Calculations on H in an interstitial position (H_i) in ordered GeTe0.5Se0.5 (space group Pm) with HSE06 yield a (0/-) thermodynamic transition level above the valence band edge of 0.00 eV and a (0/-) thermodynamic transition level below the conduction band edge of 0.20 eV.
Calculations on a Mg-for-Ga substitution (Mg_Ga) in GaP with DD-RSH-CAM yield a (0/-) thermodynamic transition level above the valence band edge of 0.06 eV and a (0/-) thermodynamic transition level below the conduction band edge of 2.26 eV. Experimentally, GaP (F-43m) has a defect level above the valence band of 60 meV (for Mg, acceptor, Ga site).
Calculations on the P vacancy (V_P) in Cs2RbInP2 (space group Ibam) with HSE06 yield a (2+/+) thermodynamic transition level above the valence band edge of 0.23 eV, a (2+/+) thermodynamic transition level below the conduction band edge of 1.32 eV, a (+/0) thermodynamic transition level above the valence band edge of 1.34 eV and a (+/0) thermodynamic transition level below the conduction band edge of 0.21 eV.
With HSE06, we obtain for the Se self-interstitial (Se_i) in LaBi3Se6 (space group P21/m) (remark: further charges may be stable) a (0/2-) thermodynamic transition level above the valence band edge of 1.28 eV and a (0/2-) thermodynamic transition level below the conduction band edge of 0.30 eV.
With r²SCAN with HSE06 band edges, we obtain for N on Te's site in Be5Te3Se2 (space group I-4m2) (site 2c at 0 0.5 0.25) a (0/-) thermodynamic transition level above the valence band edge of 0.11 eV and a (0/-) thermodynamic transition level below the conduction band edge of 2.55 eV.
Calculations on Zr on In's site in zinc-blende InAs (space group F-43m) with HSE06 (remark: further charges may be stable) yield a (+/0) thermodynamic transition level above the valence band edge of 0.43 eV and a (+/0) thermodynamic transition level below the conduction band edge of 0.00 eV.
With r2SCAN, we obtain for a defect pair of a N-for-O substitution and a Ti-for-Hf substitution (N_O–Ti_Hf) in monoclinic HfO2 a (3+/2+) thermodynamic transition level above the valence band edge of 0.75 eV, a (2+/-) thermodynamic transition level above the valence band edge of 1.11 eV, a (-/2-) thermodynamic transition level above the valence band edge of 3.82 eV and a (2-/3-) thermodynamic transition level above the valence band edge of 4.71 eV.
Calculations on a P-for-Se substitution (P_Se) in marcasite-type FeSe2 with r²SCAN with HSE06 band edges (remark: further charges may be stable) yield a (0/-) thermodynamic transition level above the valence band edge of 0.73 eV and a (0/-) thermodynamic transition level below the conduction band edge of 0.86 eV.
Calculations on a Si-on-Mg antisite (Si_Mg) in bridgmanite (MgSiO3) with r²SCAN with HSE06 band edges (remark: further charges may be stable) yield a (2+/+) thermodynamic transition level above the valence band edge of 4.88 eV, a (2+/+) thermodynamic transition level below the conduction band edge of 3.05 eV, a (+/0) thermodynamic transition level above the valence band edge of 5.45 eV, a (+/0) thermodynamic transition level below the conduction band edge of 2.48 eV, a (0/2-) thermodynamic transition level above the valence band edge of 7.10 eV and a (0/2-) thermodynamic transition level below the conduction band edge of 0.83 eV.
Calculations on Te on Bi's site in LaPdBi (space group F-43m) with DD-RSH-CAM yield a (+/0) thermodynamic transition level above the valence band edge of 0.25 eV and a (+/0) thermodynamic transition level below the conduction band edge of 0.01 eV.
Calculations on an Ir-on-vanadium antisite (Ir_V) in IrV3O9 (space group C2/c) (Wyck. 4e, frac. coords [0, 0.47, 0.25]) with HSE06 (remark: further charges may be stable) yield a (0/-) thermodynamic transition level above the valence band edge of 1.16 eV and a (0/-) thermodynamic transition level below the conduction band edge of 0.51 eV.
With r2SCAN, we obtain for a defect pair of a C-for-Al substitution and a N-for-O substitution (C_Al–N_O) in α-Al2O3 (space group R-3c) (remark: C_Al–N_O(+4) has rearranged away from the named sites) a (4+/0) thermodynamic transition level above the valence band edge of 0.58 eV.